Calculated properties

Compound & Space group & System & Method & Remark & Result & experimental value \\
\hline
clean platinum (111) surface & - & HfCl4 adsorbed on a full inhibitor layer of (dimethylamino)trimethylsilane (bound by SiMe3(NMe2) → SiC5H14N* + ½ H2; 1.8 per nm²), less one molecule per cell,, supercell area of 1.67 nm² & optB88-vdW//r²SCAN+rVV10 & not checked against measurements & molecular ΔE_ads (negative for binding) -2.21 eV & - \\
decomposition of adsorbed Co(CH₃N(CH₃)CH₂CHN(CH₃)CH₃)Cl₂ into adsorbed CoCl₂ and adsorbed CH₃N(CH₃)CH₂CHN(CH₃)CH₃ on the Si-terminated (111) surface of CoSi₂ & - & - & optB88-vdW//rev-vdW-DF2 & this method puts whole depositions too far uphill; a bond is so stretched that an adsorbate may be little more than its pieces & ΔE of reaction with adsorbates at infinite separation -0.35 eV & - \\
amorphous In-Ga-Zn oxide (In:Ga:Zn = 1:3:6) & - & Zn atom (bonded to 4 O; 2.23 Å from the defect) at an O vacancy (charge +2; the missing O was bonded to 2 In, 1 Ga and 1 Zn; nearest metals In at 2.0 Å, Zn at 2.2 Å, Ga at 2.3 Å, In at 2.7 Å and Zn at 3.3 Å) & HSE06 on r²SCAN geometries & such values missed their lab check; a learned potential made the glass; includes a lasting rearrangement of the glass & ⁶⁷Zn quadrupolar coupling constant C_Q 24.1 MHz & - \\
amorphous InGaZnO₄ with 6.9×10¹⁴ OH/cm² & - & reaction O-H* + O-SiMe2(NMe2)* → (O)2SiMe2* + HNMe2 (later ligand exchange; following O-H* + SiMe2(NMe2)2 → O-SiMe2(NMe2)* + HNMe2; the grafted Si is bonded to one O of the surface), surface supercell of 1.16 nm² & RPBE//r²SCAN+rVV10 & r2SCAN+rVV10 missed its lab check on barriers; a higher saddle may lie on the way; may be largely strain; one patch of a glass that a learned potential made; other bonds change too; the saddle covers only part of the step & activation energy of the reverse reaction starting from the adsorbed products 0.34 eV; maximum uphill energy along the full pathway through desorption, from any state to any later one 1.48 eV & - \\
amorphous In-Ga-Zn oxide (In:Ga:Zn = 1:2:1) & - & metal with a share of the trapped electrons at an O vacancy holding one H (charge -1; with two electrons trapped on metals) & r²SCAN & such values missed their lab check; a learned potential made the glass; some sites may ionize in a larger cell; some sites aren't minima in HSE06; some sites include a lasting rearrangement of the glass; most sites are probably less stable than at charge +1 & gallium-71 quadrupolar coupling magnitude C_Q averaged across 8 sites where the atom is gallium 21.5 MHz; minimum absolute ⁷¹Ga quadrupolar coupling constant C_Q among 8 sites where that atom is Ga 9.2 MHz; maximum magnitude of C_Q(⁷¹Ga) over 8 such Ga sites 32.0 MHz; 1σ width of the distribution of ⁷¹Ga quadrupolar coupling magnitudes C_Q over 8 sites where that atom is gallium 7.9 MHz & - \\
single S_Si defect 2.7 Å beneath the Si-terminated IrSi(011) surface & - & c > a > b cell setting & BEEF-vdW on rescaled rev-vdW-DF2 geometries & the same calculation in rev-vdW-DF2 missed its lab check on pure metals & E_f(S_Si) referenced to H₂S(g) − H₂(g) and solid Si 2.28 eV & - \\
Mo₃Se₄ & R3̄ & r2SCAN-optimized geometry & LAK + Boltzmann transport with a constant mean free path & not checked against measurements & transverse orbital magnetoresistance ratio averaged over three axes for field times mean free path of 100 T nm 4.9 %; transverse orbital magnetoresistance ratio averaged over three axes for field times mean free path of 1000 T nm 120 %; orbital LMR at B × MFP = 100 T nm (mean of three axes) 3.2 %; orbital LMR at B × MFP = 1000 T nm (mean of three axes) 56 % & - \\
a-SiO₂ functionalized with OH at 4.1 groups/nm² & - & C atom (bonded to 3 H and N; one of 6 alike) of intact adsorbed Al(NMe2)3, adsorbed at a surface density of 0.69 × 10¹⁴ per cm² & HSE06 ΔSCF on r²SCAN+rVV10 geometries & its lab check passed, but had no case like this; one small patch, and a learned potential made the glass; the surface is metastable, as it has a lower form; at best metastable, as a reacted form is lower & C 1s core ionization energy (relative to the vacuum level of the surface with no adsorbate, calibrated using one experimental peak) 291.02 eV & - \\
amorphous In-Ga-Zn oxide (In:Ga:Zn = 1:1:4) & - & O atom (bonded to 1 In, 2 Ga and 1 Zn; to 1 In, 1 Ga and 1 Zn without the defect; 3.21 Å from the defect) at an O vacancy holding one H (charge -1; as H on metal; the missing O was bonded to 1 In and 3 Zn; nearest metals Ga at 1.5 Å, In at 1.8 Å, Zn at 2.5 Å, Zn at 2.6 Å and Zn at 3.3 Å) & HSE06 on r²SCAN geometries & such values missed their lab check; a learned potential made the glass; metals trap two of the electrons, and in HSE06 such forms are almost never as stable as charge +1 & ¹⁷O quadrupolar coupling constant C_Q 3.28 MHz & - \\
hydroxylated wurtzite ZnO(0001), with 5.6 bridging OH per nm² & - & surface O atom (bonded to H and Zn, and to In of the adsorbate; donating an H bond to O; 0.6 Å above the adsorbate-free surface's top heavy atom) beside the adsorbed product of the step O-InMe2* + H2O → O-InMe(OH)* + CH4 (earlier: InMe3 binds at O-H and loses Me as CH4), coverage 0.92 per nm² & r²SCAN+rVV10 & the slab has an unscreened polarization field; the product may have lower forms & r(O-H) 0.97 Å; r(O-Zn) 1.99 Å; distance from surface O to the bonded In atom of the adsorbate 2.15 Å; d(H···O) of the donated H-bond 2.19 Å & - \\
Be-Sn co-doped wurtzite GaN with 12.5% Be and 12.5% Sn on the cation sites & - & fully relaxed, single Ga₃₆Be₆Sn₆N₄₈ SQS, single domain & r²SCAN+rVV10 & this method missed its lab check & d33 3.3 pm/V; d31 -1.6 pm/V; d15 -3.2 pm/V; d33,f of a substrate-clamped film along the c axis 2.45 pm/V & - \\
monoclinic ZrO2 & P21/c & In on Zr's site, net spin 2 μB at charge +1 and 1 μB at charge 0 & HISS & the same atoms are lower as another defect; the carrier changes its orbital on the way; the host also self-traps holes; such barriers missed their lab check, and real ones can be far lower & Marcus barrier for hole capture in charge state 0 0.02 eV & - \\
In-Ga-Zn oxide (amorphous, 4:1:1 metal atomic ratio) & - & In atom (bonded to 5 O and 1 H; to 5 O without the defect; 2.12 Å from the defect) at interstitial H (charge -1; as H on metal; nearest metals In at 1.8 Å, In at 2.1 Å, Zn at 2.2 Å, Zn at 2.8 Å and Ga at 3.0 Å) & r²SCAN & such values missed their lab check, which had only other elements; a learned potential made the glass; the structure isn't a minimum in HSE06; usually not the lowest form at this charge & quadrupole coupling constant C_Q of ¹¹⁵In -236 MHz; EFG tensor asymmetry 0.55 & - \\
Br atom transfer from adsorbed AlBr₃ to the Al-terminated Al₃Ta(110) surface, leaving AlBr₂* & - & - & harmonic transition-state theory on r²SCAN+rVV10//rev-vdW-DF2 & the same calculation in rev-vdW-DF2 missed its lab check on barriers & log₁₀ of the forward rate constant kf (s⁻¹) at 200 °C 7.8; log₁₀ of the forward rate constant kf (s⁻¹) at 300 °C 8.7; log₁₀ of the forward rate constant kf (s⁻¹) at 400 °C 9.2; log10 kb (s⁻¹ per site, unit coverages) at 300 °C 11.5; log10 of the reactive sticking coefficient at 300 °C 0.0 & - \\
diamond cubic Si & Fd-3m & N on Si's site next to interstitial C, in its lowest form at each charge & r²SCAN & - & minimum principal component of the elastic dipole tensor for q = 0 (positive = expansive) -23.4 eV; second-largest principal component of the elastic dipole tensor for charge state 0 (positive if the defect expands the lattice) -11.9 eV; largest principal value of the elastic dipole tensor in charge state 0 (positive for lattice expansion) -1.3 eV & - \\
Ir(111), with a quarter layer of O in fcc hollows (2×2) & - & surface O atom (bonded to Ir, and to C of the adsorbate; 0.9 Å above the adsorbate-free surface's top heavy atom) beside reacted hexafluorobutadiene (split into F (on Ir) and C4F5 (on Ir and O)), coverage 0.98 per nm² & RPBE ΔSCF on r²SCAN+rVV10 geometries & its lab check passed, but had no case like this; other products may be lower & O 1s BE (vs. EF, one-point calibration to experiment) 531.74 eV & - \\
short-circuited W(110)/Pca2_1-Hf₀.₅Zr₀.₅O₂(001)/W(110) heterostructure & - & 8 cation layers thick, ordered alloy, bcc W strained to match the film, abrupt interfaces, single domain, polarization relative to cubic fluorite, 1/6 extra O per outermost cation at the top interface, P pointing toward that interface & PBEsol on r²SCAN+rVV10 geometries & not checked against measurements & ΔΦBn (top interface, vs. stoichiometric interface) -0.01 eV & - \\
bare Ru(0001) substrate & - & ordered monolayer of the alcohol C18H38O (R-OH → RO* + ½ H2, R = octadecyl) & optB88-vdW on rev-vdW-DF2 geometries & not checked against measurements; a small difference, which magnifies errors & reaction energy ΔEr per molecule inserted into the monolayer (from 3.97 to 4.54 molecules/nm², negative if downhill) -2.4 eV; reaction energy ΔEr per molecule inserted into the monolayer (from 4.54 to 5.29 molecules/nm², negative if downhill) -2.2 eV & - \\
AlB2-type VB2 & P6/mmm & - & rev-vdW-DF2 & not checked against measurements & formation enthalpy -0.75 eV/atom & formation enthalpy = -203.9 kJ/mol, or -0.7044 eV/atom (hexagonal) \\
interstitial fluorine impurity just beneath the (111) face of copper & - & adsorbate density 9.9 F nm⁻² (5/cell), lowest-energy position of the weakest-bound atom for depths from 2.15 to 4.3 Å, remaining adsorbates on the surface & r²SCAN+rVV10 on rescaled rev-vdW-DF2 geometries & the same calculation in rev-vdW-DF2 missed its lab check on pure metals; a host atom moved far off its site; metastable, as a structure with a displaced host atom lies lower & energy with respect to surface-adsorbed F 2.44 eV & - \\
Al5W & P6322 & jump of one host Al atom into a neighboring Al vacancy, 2.74 Å jump with fractional vector 0, -0.33, 0.25, from the 2d Al site to the 6g Al site & r²SCAN + a wind-force scattering model & this method missed its lab check; the calculated sign isn't robust; its sign is often wrong in transition metals & electron-wind parameter K = ρZ_wind for I ∥ jump vector, counted negative when the wind drives the atom along the electron flow 1 μΩ cm; product of resistivity and wind effective charge number, K, current along the c axis (negative if the atom is pushed with the electrons) 10 μΩ cm; electromigration wind-force coefficient K, Z*_wind·ρ, current ⊥ c (negative when the force is along the electron flow) -14 μΩ cm & - \\
CH3 adsorbed on Si/Ti-terminated C54-TiSi2(131) (axes a < b < c) & - & - & detailed balance with unit sticking on RPBE//rev-vdW-DF2 & the same calculation in rev-vdW-DF2 missed its lab check on binding energies & log10(kd/s⁻¹) for desorption at 200 °C -1.4; log10(kd/s⁻¹) for desorption at 300 °C 1.7; log10(kd/s⁻¹) for desorption at 400 °C 3.9 & - \\
amorphous HfO₂ with 6.7 OH per 100 Å² of surface & - & reaction HfCl4 → HfCl3* + Cl* at a full inhibitor layer of butylphosphonic acid (bound by BuPO3H2 + OH* → PC4H10O3* + H2O; 3.3 per nm²), supercell area of 1.19 nm² & rev-vdW-DF2//r²SCAN+rVV10 & not checked against measurements; a lower path may exist; one patch of a glass that a learned potential made; the top may be a constrained point on the way into the layer & ETS − E(separated reactants) -0.21 eV; transition-state destabilization by the inhibitor (positive if raised), inhibited minus uninhibited surface at their respective best sites 1.56 eV & - \\
electron-impact cracking of HfHF gas to HfF⁺ + H + 2e⁻ & - & - & B2GP-PLYP-D3(BJ)//ωB97X-D3(BJ) & not checked against measurements & thermodynamic threshold energy at 0 K 9.69 eV & - \\